{"formula": "C40 tantalum disilicide", "sg": "#181", "case": "+1.5% biaxial strain parallel to (0001)", "xc": "PBEsol", "DOS near E_F (about ±0.2 eV) [states/eV per atom]": 0.351, "total energy per atom referenced to zero strain [meV per atom]": 8.391, "avg. in-plane stress (+ = tension) [GPa]": 6.137}
{"formula": "Zr3Nb2Pt", "sg": "#65", "xc": "r²SCAN", "DOS near E_F (about ±0.2 eV) [states/eV per atom]": 1.112}